HI* → H* + I* on CH2CHCH2-precovered Rh(111) (3.0 CH2CHCH2/nm²), 1.01 nm² cell; RPBE//rev-vdW-DF2 (remark: not checked against measurements; an adsorbed state may be short-lived); energy change of the surface reaction, each species adsorbed on its own -1.86 eV
the reaction Ni(CH3NC(CH3)NCH2)(Me-amd)* → Ni(Me-amd)* + CH3NC(CH3)NCH2* on Al-terminated Ni2Al3(10-11), Me-amd: N,N'-dimethylacetamidinate; r2SCAN+rVV10//rev-vdW-DF2 (remark: this method puts whole depositions too far uphill); energy change of the surface reaction, each species adsorbed on its own -0.71 eV
the reaction cyclo[CH2CH2CH2CH2CH2CH]* → cyclo[CH2CH2CH2CH2CHCH]* + H* on Si/Ti-terminated C54-TiSi2(131) (axes a < b < c); rev-vdW-DF2 (remark: not checked against measurements); energy change of the surface reaction, each species adsorbed on its own 0.35 eV
the reaction Al(N(CH3)2)Cl* → AlCl* + N(CH3)2* on Al-terminated NiAl(100); RPBE//rev-vdW-DF2 (remark: this method puts whole depositions too far uphill); energy change of the surface reaction, each species adsorbed on its own -0.30 eV
elementary step CHCHCHCC* → C2H2* + CHCC* on HfN(100) with mixed Hf/N termination; r2SCAN+rVV10//rev-vdW-DF2 (remark: not checked against measurements); energy change of the surface reaction, each species adsorbed on its own 0.67 eV
AlH(CH3)* → Al(CH3)* + H* on Al/Ru-terminated RuAl(110); optB88-vdW//rev-vdW-DF2 (remark: this method puts whole depositions too far uphill); energy change of the surface reaction, each species adsorbed on its own 0.11 eV
CH3C(CH)NCHCH* → CH3CCH* + CHCHN* step on the Ni/Si-terminated NiSi(010) slab (bulk axes ordered b < a < c); RPBE//rev-vdW-DF2 (remark: not checked against measurements); energy change of the surface reaction, each species adsorbed on its own -0.04 eV
non-crystalline InGaZnO4, reaction Zn-O + HBr → Zn-Br + H-O of one molecule with one Zn-O bond, at one 1.97 Å bond picked for a low product, with the attacked Zn bonded to 4 O, and the leaving O to 2 Zn and 2 In at angles of 84°, 113° and 166° to the bond; r2SCAN on r2SCAN+rVV10 geometries (remark: the same calculation in r2SCAN+rVV10 missed its lab check on reaction energies; a learned potential made the glass; other bonds change too; the search is unsure in glasses with a metal; the molecule falls apart with no barrier; the attacked bond doesn't fully break); overall reaction energy from the free gas molecule and guest-free glass to the product (negative if downhill) -0.49 eV
the reaction Zr(N(CH3)2)3* → Zr(N(CH3)2)2* + N(CH3)2* on Al-terminated D023-ZrAl3(110); r2SCAN+rVV10//rev-vdW-DF2 (remark: this method puts whole depositions too far uphill); energy change of the surface reaction, each species adsorbed on its own -0.56 eV
elementary step Si3H8* → SiH3SiH2* + SiH3* on Ti5Si3(0001) with mixed Si/Ti termination; rev-vdW-DF2 (remark: not checked against measurements; the program warned about an electronic state); energy change of the surface reaction, each species adsorbed on its own -2.12 eV
uncovered TiN(100) surface, reaction SiH3(NSi2H6) → SiH3* + NSi2H6* (dissociative adsorption), 1.16 nm² cell; rev-vdW-DF2//r2SCAN+rVV10 (remark: not checked against measurements; its electronic state is in doubt); energy of the product at the best site found, relative to the separated reactants -1.52 eV
Si0.5Ge0.5(100)-(2×1), with one H on each dimer atom, etch step (*Si)2(*SiH)GeH → the surface without it + GeH2(g) (GeH2 leaving, with its neighbour's H), at the Ge that starts bonded to H at 1.54, Si at 2.40, Si at 2.41 and Si at 2.44 Å, whose 2.41 Å bond breaks, whose 2.40 Å bond breaks, whose 2.44 Å bond breaks, 1.22 nm² cell; rev-vdW-DF2//r2SCAN+rVV10 (remark: not checked against measurements; one random arrangement of the alloy); reaction energy (to the separated products, at the best site found) 5.54 eV
hydroxylated α-quartz SiO2(0001) with 9.7 geminal silanols per nm², etch step (*O)2Si(OH)2 + HF(g) + NH3(g) → (*O)2SiF(OH) + H2O(g) + NH3(g) (HF replacing OH, with NH3 as the proton's relay), 1.44 nm² cell; r2SCAN+rVV10 (remark: not checked against measurements); E_rxn, isolated reactants to isolated products -0.12 eV; energy of the adsorbed product state with respect to the separated reactants -0.91 eV; energy to desorb both gaseous products 0.79 eV
otherwise bare Ge(001)-(2×1), reaction SiHCl2* → SiHCl* + Cl* (decomposition of an adsorbed fragment; the group's Cl moves to a surface Ge atom that is three or more bonds from its site, and its Si atom bonds to a surface Ge atom that is two bonds from its site) at the two atoms of one dimer (Ge-SiHCl2 and Ge-H), 2.56 nm² cell; RPBE//r2SCAN+rVV10 (remark: not checked against measurements; a state with two lone dangling bonds may have a lower, spin-polarized form; the reference surface relaxed to a lower form); reaction energy 0.72 eV
reaction MoCl5* + SiI3* → MoCl4* + SiClI3* on Si-terminated hexagonal MoSi2(10-11); RPBE//rev-vdW-DF2 (remark: this method puts whole depositions too far uphill; the surface itself rearranges; an adsorbate has partly split); energy change of the surface reaction, each species adsorbed on its own -0.05 eV
the reaction H2* → 2 H* on Al-terminated Al3Ta(110) precovered with 17.2 Al per nm², 1.4 nm² cell; r2SCAN+rVV10//rev-vdW-DF2 (remark: not checked against measurements; a stray imaginary mode, so a lower structure may lie near); energy change of the surface reaction, each species adsorbed on its own -0.13 eV
amorphous La2Si2O7, reaction Si-O + HCl → Si-Cl + H-O of one molecule with one Si-O bond, at one 1.61 Å bond picked for a low transition state, with the attacked Si bonded to 4 O, and the leaving O to 1 Si and 2 La at angles of 99° and 109° to the bond; r2SCAN on r2SCAN+rVV10 geometries (remark: the same calculation in r2SCAN+rVV10 missed its lab check on reaction energies; a learned potential made the glass; other bonds change too; the search is unsure in glasses with a metal; the molecule falls apart with no barrier; the attacked bond doesn't fully break; includes a lasting rearrangement of the glass); overall reaction energy from the free gas molecule and guest-free glass to the product (negative if downhill) 0.39 eV
fluorinated β-phase Ga2O3(010) with 11.6 F per square nanometre, ligand transfer F* + AlCl(CH3)2 → Cl* + AlF(CH3)2, which hands Cl to a top Ga atom (originally bonded to 3 F and 2 O), 1.37 nm² cell; ωB97M-V//r2SCAN+rVV10 (remark: not checked against measurements; the ligand ends on another atom; the surface is metastable, as it has a lower form); ΔE_rxn from the most strongly bound state found to the separated products 2.58 eV
reaction of adsorbed MoF2 with adsorbed H to form adsorbed MoF and adsorbed HF on the Si-terminated (110) facet of Mo5Si3; optB88-vdW//rev-vdW-DF2 (remark: this method puts whole depositions too far uphill); energy change of the surface reaction, each species adsorbed on its own 1.08 eV
reaction TaH2(NH3)Cp2* → TaH2(NH2)Cp2* + H* on N-terminated ε-TaN(10-11); RPBE//rev-vdW-DF2 (remark: this method puts whole depositions too far uphill; an adsorbate's ring lies on the surface, and has nearly left its metal); energy change of the surface reaction, each species adsorbed on its own -1.21 eV
CHCHCO* → C2H2* + CO* on Ir(100); optB88-vdW//rev-vdW-DF2 (remark: not checked against measurements); energy change of the surface reaction, each species adsorbed on its own -1.53 eV
the reaction CH3NH2* → CH3* + NH2* on Pt(111); rev-vdW-DF2 (remark: not checked against measurements); energy change of the surface reaction, each species adsorbed on its own 0.41 eV
H2O(a) → OH(a) + H(a) on Ru(10-15) precovered with 0.6 p-cymene/nm², 1.69 nm² cell, cymene: p-cymene; r2SCAN+rVV10//rev-vdW-DF2 (remark: not checked against measurements; the search may have missed a lower arrangement of the layer); energy change of the surface reaction, each species adsorbed on its own -1.00 eV
SiCl2* → SiCl* + Cl* on Co/Si-terminated CoSi2(110); optB88-vdW//rev-vdW-DF2 (remark: not checked against measurements); energy change of the surface reaction, each species adsorbed on its own -0.32 eV
monoclinic ZrO2(001) bearing 7.5 bridging OH per nm² (hydroxylated), reaction O-H* + Ti(NMe2)4 → O-Ti(NMe2)3* + HNMe2 (first ligand exchange), 1.07 nm² cell; RPBE//r2SCAN+rVV10 (remark: not checked against measurements); E(separated products) − E(separated reactants) 0.73 eV; reaction energy from separated reactants to separated products at the most favorable site found 0.31 eV; pre-desorption reaction energy E_rxn (vs. separated reactants) 1.57 eV; E_des of the gas-phase product -0.84 eV
Cu(111) surface, no adsorbates or surface termination groups, reaction Cl* + AlMe2* → AlMe2Cl (ligand's removal by a reducing agent's fragment; following AlMe2Cl → AlMe2* + Cl*; the grafted Al is bonded to three Cu of the surface), 0.88 nm² cell; r2SCAN+rVV10 (remark: not checked against measurements); ΔE_rxn (separated products) 1.20 eV; reaction energy ΔE before by-product desorption, products adsorbed -0.12 eV; desorption energy of the gas-phase product 1.32 eV
non-crystalline SnO2, reaction Sn-O + HBr → Sn-Br + H-O of one molecule with one Sn-O bond, at one 1.93 Å bond picked for a low transition state, with the attacked Sn bonded to 5 O, and the leaving O to 2 Sn at an angle of 128° to the bond; r2SCAN+rVV10 (remark: this method missed its lab check on reaction energies; a learned potential made the glass; the search is unsure in glasses with a metal; the molecule falls apart with no barrier; the attacked bond doesn't fully break); overall reaction energy from the free gas molecule and guest-free glass to the product (negative if downhill) 0.30 eV
a-SiO2 with OH:Si = 1:6 (Si36O75H6 cell), reaction Si-O + H2S → Si-SH + H-O of one molecule with one Si-O bond, lowest found in a search over such bonds; rev-vdW-DF2 on r2SCAN+rVV10 geometries (remark: the same calculation in r2SCAN+rVV10 missed its lab check on reaction energies; the glass is a bond-switching model); overall reaction energy from the free gas molecule and guest-free glass to the product (negative if downhill) 0.04 eV
reaction AlH(CH3)2* → Al(CH3)2* + H* on Al-terminated θ-CuAl2(001) precovered with 1.1 iPr-amd per nm², 1.83 nm² cell, iPr-amd: N,N'-diisopropylacetamidinate; RPBE//rev-vdW-DF2 (remark: this method puts whole depositions too far uphill); energy change of the surface reaction, each species adsorbed on its own 0.25 eV
surface step Zn(C2H5)(acac)* → Zn(acac)* + C2H5* on the Co(0001) surface, acac: acetylacetonate; rev-vdW-DF2 (remark: this method puts whole depositions too far uphill; a bond is so stretched that an adsorbate may be little more than its pieces); energy change of the surface reaction, each species adsorbed on its own -0.35 eV
the reaction Zr(CH3O)(MeCp)2(CH3)* + H* → Zr(MeCp)2(CH3)* + CH3OH* on Si-terminated ZrSi2(021) (axes c < a < b); RPBE//rev-vdW-DF2 (remark: this method puts whole depositions too far uphill); energy change of the surface reaction, each species adsorbed on its own 1.43 eV
non-crystalline Na2Si2O5, reaction Na-O + HF → Na-F + H-O of one molecule with one Na-O bond, lowest found in a search over such bonds; rev-vdW-DF2 on r2SCAN+rVV10 geometries (remark: the same calculation in r2SCAN+rVV10 missed its lab check on reaction energies; a learned potential made the glass; the search is unsure in glasses with a metal); overall reaction energy from the free gas molecule and guest-free glass to the product (negative if downhill) -1.89 eV